DFT results

amorphous In-Zn-O with In:Zn = 1:2, Zn atom (bonded to 4 O; 2.41 Å from the defect) at two interstitial H from a split H2 (charge 0; as one H on metal and a hydroxyl; the metals nearest to either H are Zn at 1.6 Å, Zn at 2.4 Å, Zn at 2.4 Å, Zn at 2.5 Å and In at 2.6 Å); HSE06 on r2SCAN geometries (remark: such values missed their lab check; a learned potential made the glass); quadrupole coupling C_Q of ⁶⁷Zn 19.8 MHz
amorphous In-Ga-Zn-O (In:Ga:Zn = 1:1:2), Zn atom (bonded to 3 O; to 4 O without the defect; 2.57 Å from the defect) at an O vacancy with one H 4.3 Å away (charge -1; as H on metal; the missing O was bonded to 2 In and 2 Zn; the metals nearest to the vacant site are In at 1.7 Å, Zn at 1.9 Å, Zn at 2.0 Å, Zn at 2.6 Å and Zn at 3.3 Å); DFT-r2SCAN (remark: such values missed their lab check; a learned potential made the glass; it may ionize in a larger cell; metals trap two of the electrons, and in HSE06 such forms are almost never as stable as charge +1; includes a lasting rearrangement of the glass); quadrupole coupling C_Q of ⁶⁷Zn 56.0 MHz; field-gradient asymmetry η 0.16
amorphous In-Zn oxide (In:Zn = 1:1), Zn atom (bonded to 4 O; 2.85 Å from the defect) at interstitial H (charge -1; as a hydroxyl; nearest metals In at 2.2 Å, Zn at 2.3 Å, Zn at 2.3 Å, Zn at 2.5 Å and Zn at 2.8 Å); HSE06 on r2SCAN geometries (remark: such values missed their lab check; a learned potential made the glass; it may ionize in a larger cell; metals trap two of the electrons, and in HSE06 such forms are almost never as stable as charge +1); quadrupole coupling C_Q of ⁶⁷Zn 21.4 MHz
amorphous In-Zn oxide (In:Zn = 1:5), Zn atom (bonded to 4 O; 3.52 Å from the defect) at an O vacancy holding two H (charge 0; as two H on metals; the missing O was bonded to 2 In and 2 Zn; nearest metals Zn at 2.1 Å, Zn at 2.1 Å, In at 2.2 Å, In at 2.8 Å and Zn at 3.2 Å); HSE06 on r2SCAN geometries (remark: such values missed their lab check; a learned potential made the glass); quadrupole coupling C_Q of ⁶⁷Zn -14.1 MHz